{"formula": "La3FeAl2O9", "sg": "P4/mmm, tetragonal", "case": "-3.6% isotropic strain within the (001) plane", "xc": "PET-OMat-S (machine-learned potential)", "mean atomic volume [A^3/atom]": 11}
{"formula": "WTaSTe3", "sg": "P3m1, trigonal", "case": "pressurized to 2 GPa", "xc": "r2SCAN+rVV10", "computed band gap [eV]": 0.0}